[RPBE on r²SCAN+rVV10 geometries] single In atom on freestanding pristine monolayer 1T-PtSe2 (remark: not checked against measurements; a trap on the path costs more to leave): energy barrier for passing through the monolayer from the landing site = 2.11 eV
[r²SCAN+rVV10] isolated Au atom on a suspended pristine 1H-MoSe2 monolayer (remark: not checked against measurements): energy barrier for passing through the monolayer from the landing site = 3.76 eV
[RPBE on r²SCAN+rVV10 geometries] one Mn atom on free-standing pristine graphene (remark: not checked against measurements; assumes that the spin changes freely): energy barrier for passing through the monolayer from the landing site = 7.13 eV
[rev-vdW-DF2 on r²SCAN+rVV10 geometries] one Pb atom on free-standing pristine monolayer h-BN (remark: not checked against measurements; assumes that the spin changes freely): energy barrier for passing through the monolayer from the landing site = 10.08 eV
[HSE06+rVV10 on r²SCAN+rVV10 geometries] single Rh atom on a freestanding hexagonal-phase SiO2 bilayer, pristine (remark: not checked against measurements): energy barrier for passing through the monolayer from the landing site = 0.21 eV, barrier to cross the sheet from its most stable binding site = 0.30 eV
[r²SCAN+rVV10] single Sn atom on free-standing ML 1H-MoS2 with one empty S column (remark: not checked against measurements; the top is a crossing of two electronic states; assumes that the spin changes freely): energy barrier for passing through the monolayer from the landing site = 3.82 eV
[HSE06+rVV10 on r²SCAN+rVV10 geometries] single Cr atom on suspended graphene with one C vacancy and N substituted at all 3 rim sites (remark: not checked against measurements; the saddle is unconfirmed; leaving the opening costs more): energy barrier for passing through the monolayer from the landing site = 2.07 eV
[r²SCAN+rVV10] isolated Ru atom on suspended defect-free single-layer 2H-MoS2, strained 4% biaxially in tension (remark: not checked against measurements; assumes that the spin changes freely): energy barrier for passing through the monolayer from the landing site = 1.17 eV, barrier to cross the sheet from its most stable binding site = 1.27 eV
[HSE06+rVV10 on r²SCAN+rVV10 geometries] isolated Ru atom on suspended defect-free single-layer 2H-WSe2, strained 2% biaxially in tension (remark: not checked against measurements; a trap on the path costs more to leave): energy barrier for passing through the monolayer from the landing site = 0.64 eV
[r²SCAN+rVV10] Rh single atom on suspended monolayer h-BN with a single V_N defect (remark: not checked against measurements; leaving the opening costs more): activation energy for passing through the sheet from above, starting from the landing site = 4.13 eV, energy barrier for penetration through the sheet from below, measured from the landing site = 4.13 eV
[r²SCAN+rVV10] one Co atom on free-standing monolayer h-BN with a divacancy (remark: not checked against measurements; leaving the opening costs more): energy barrier for passing through the monolayer from the landing site = 0.16 eV
[r²SCAN+rVV10] one Cd atom on free-standing graphene with a single C vacancy (remark: not checked against measurements): energy barrier for passing through the monolayer from the landing site = 4.11 eV